DFT results

RPBE+D3 run on 8H-ZnS (space group No. 186), (10-10) in-plane biaxial strain of -1.5% finished: electron effective mass = 0.19 m_e [measured: unstrained ZnS (phase not stated): electron mass 0.28 m_e (300 K)]
PBEsol run on Al1 Ga2 In1 O8 Zn2 (space group No. 6), uniaxial strain ∥ [100]: -1.5%, transverse dimensions constant finished: electron effective mass = 0.23 m_e
r²SCAN run on As1 K1 O2 (space group No. 166) finished: electron effective mass = 0.37 m_e
WC run on Cd4Se3Te (space group Cm) finished: electron effective mass = 0.05 m_e
vdW-DF-C09 run on ordered Zr0.25Ti0.75O2 (space group No. 8), (010) in-plane biaxial strain of -1.5% finished: electron effective mass = 0.62 m_e
PBE run on Mo1 O8 W1 Zn2 (space group No. 82) finished: electron effective mass = 1.11 m_e
r²SCAN run on Ca1 Hf2 O6 Sr1 (space group No. 38) finished: electron effective mass = 0.75 m_e
PBE run on O5 Ti1 W1 (space group No. 26) finished: electron effective mass = 0.95 m_e
PBE run on Ba1 O6 Sr1 Ti2 (space group No. 123) finished: electron effective mass = 0.60 m_e
LAK run on Ruddlesden-Popper Sr2TiO4 (space group I4/mmm), +2% biaxial strain in the (110) plane (remark: doubtful) finished: electron effective mass = 0.71 m_e
PBEsol run on O6 Sn1 Sr1 Ti2 (space group No. 123) (remark: doubtful) finished: electron effective mass = 0.59 m_e
r2SCAN+D3(BJ) run on AlBN2 (space group P-4m2), +2% biaxial strain in the (110) plane finished: electron effective mass = 0.40 m_e
revTPSS run on Ga2CS (space group P3m1) finished: electron effective mass = 0.39 m_e
r2SCAN+rVV10 run on B1 N1 (space group No. 187), (0001) in-plane biaxial strain of -1% (remark: doubtful: the k-points may have missed a band edge, or a crossing of bands) finished: electron effective mass = 0.77 m_e
PBE+D3(BJ) run on ordered Sn0.75Si0.25Se2 (space group No. 164) (remark: doubtful: the gap is so narrow that the bands may be inverted) finished: electron effective mass = 0.32 m_e
mBJ run on Ga8Te2Se3S3 (space group Cm) (remark: doubtful) finished: electron effective mass = 0.39 m_e